LDA gives cubic Na3SbSe4 in I-43m (at 6 GPa) a calculated minimum vertical band gap of 0.514 eV. r2SCAN gives C6F15P in R-3, #148 (under 6 GPa) a calculated minimum vertical band gap of 5.068 eV. HSE06 predicts that Sn2Ge3Te5 in Immm, #71 has a calculated minimum vertical band gap of 0.319 eV. r2SCAN0 predicts that Mg6SeS2Te3 in P31m has a calculated minimum vertical band gap of 3.460 eV. HSE06 gives ZnS (zinc sulfide) in P3m1, #156 (under 6 GPa) a calculated minimum vertical band gap of 3.612 eV. As measured, ZnS (zincblende, F-43m) at ambient pressure has a band gap of 3.66 eV (300 K, direct). PBE0 gives pyrochlore indium germanate a calculated minimum vertical band gap of 3.898 eV. Experiment gives In2Ge2O7 (C2/m) a band gap of 4.43 eV. GW (G0W0 from r2SCAN) gives Bi2WO6 (bismuth tungstate) in C2/m, #12 a calculated minimum vertical band gap of 3.386 eV. rev-vdW-DF2 gives C46H44N6S2 in P-1, #2 a calculated minimum vertical band gap of 0.836 eV. r2SCAN gives AlInSbAs in Pmm2, #25 (lattice parameters set to InGaSbAs values) a calculated minimum vertical band gap of 0.736 eV. HISS gives C10H4Br4N2 in Cc, #9 (under 2 GPa) a calculated minimum vertical band gap of 4.484 eV. evGW0@PBEsol predicts that Ti4Sn3SrO12 in Amm2, #38 (under 12 GPa) has a calculated minimum vertical band gap of 2.944 eV. BLYP predicts that Ba3As2S8 in P-3m1, #164 (under biaxial strain of +0.75% in the (0001) plane) has a calculated minimum vertical band gap of 1.223 eV. GFN1-xTB (tight binding) predicts that 15R-silicon carbide in R3m, #160 (sheared by +1.5% between the [11-20] and [1-100] axes) has a calculated minimum vertical band gap of 3.088 eV. When unstrained SiC (cubic, F-43m) is measured, the smallest direct gap is 6.0 eV (300 K). GFN1-xTB (tight binding) predicts that Ge7Si in P-43m has a calculated minimum vertical band gap of 0.197 eV. LAK predicts that MoV2O8 in Cmm2, #35 has a calculated minimum vertical band gap of 1.723 eV. HSE06 gives Pb2Hf7O16 in R-3 a calculated minimum vertical band gap of 4.859 eV.